formula	symmetry	case	method	remark	result
RuAl(110), terrace coverage 9.0 F/nm²	-	etch step *RuF4 + *F → RuF5(g) (the Ru is an adatom, and takes F from the terrace), in-plane supercell area: 1.00 nm2	r²SCAN+rVV10	not checked against measurements; includes a rearrangement of the surface; its electronic state is in doubt; other bonds change too; r2SCAN+rVV10's magnetism here may be an artefact	reaction barrier with respect to the path's starting point 0.58 eV; E$_{TS}$ − E$_{products}$(ads) 0.03 eV
reaction dmap* → CH3N(CH3)CH2C(CH3)O* + H* on Al/Ni-terminated NiAl(110) precovered with 2.4 dmap per nm²	-	1.64 nm² cell, dmap: 1-dimethylamino-2-propoxide	rev-vdW-DF2	this method missed its lab check on clean surfaces' barriers; the layer has a lower arrangement that the search missed; the layer rearranges into a higher form than its reference, and a lower one may exist; it binds differently on the clean surface; the clean surface's cell may differ in width	change in apparent activation energy relative to the clean surface, both measured from the gas phase 1.00 eV
sapphire (Al$_2$O$_3$)	-	Ca at the Al position adjacent to Ca at the Al position, ground-state configuration in each charge state	HSE06 hybrid DFT	not checked against measurements	relaxation volume in charge state 0 25.3 Å^3; rate of change of formation energy with (001) in-plane biaxial tensile strain at charge 0 -764 meV/%; dE_f/dε for uniaxial stress ∥ [100] (ε > 0 in tension, q = 0, min. over orientations) -329 meV/%; strain derivative of the defect formation energy for uniaxial stress along [100] (tensile strain positive), charge state 0, maximum over defect orientations -215 meV/%
WN	Pm-3m	B diffusing interstitially	PBEsol on rescaled r²SCAN geometries	not checked against measurements; a lower path may have been missed	3D migration energy barrier E$_m$ without zero-point correction 5.34 eV; E$_m$ for 3D diffusion (incl. r2SCAN ZPE) 5.31 eV
V_O defect in the interface region of a-La$_2$O$_3$ on a-SiO$_2$	-	a-SiO$_2$ side, 6.0 Å from interface 1, site with 2 Si nearest neighbors	HSE06 hybrid DFT	one site in one model; a metastable level; this method missed its lab check	-1/-2 trap level above the valence band edge of amorphous SiO$_2$ 6.31 eV; conduction band minimum of amorphous SiO$_2$ minus the (-1/-2) charge transition level 1.16 eV
Pca2₁ Hf$_{0.25}$Zr$_{0.75}$O$_2$ with 3.12% Ti on the cation sites	-	stress-free, Zr$_{24}$Hf$_7$TiO$_{64}$ SQS supercell, one configuration	r²SCAN+rVV10	-	mean static k value at fixed strain 25.3; static k value along the long a-axis at fixed strain 21.6; clamped static relative permittivity along b 27.3; low-frequency dielectric constant along [001], the polar axis, at constant strain 26.9
InAs	F-43m	compression ∥ [110], all other σ$_{ij}$ = 0	r2SCAN meta-GGA	past the first instability in r2SCAN	change in volume when compressed to 14% strain -7.3 %; change in volume when compressed to 16% strain -8.4 %; change in volume when compressed to 18% strain -8.9 %; change in volume when compressed to 19% strain -8.8 %; change in volume when compressed to 20% strain -8.2 %
bare AlN(10-10)	-	etch step *AlCl + HCl(g) → *AlCl-Cl + H (on 1 N), where Cl is shared with Al (HCl splitting its H-Cl bond; once the site has reacted with 1 HCl), 0.93 nm² cell	r²SCAN+rVV10	the molecule first splits at other atoms; the saddle covers only a later part of the step	Al-Cl distance at the transition state (a bond that the reaction forms) 2.53 Å; chlorine–hydrogen separation in the transition state for the bond that breaks 2.95 Å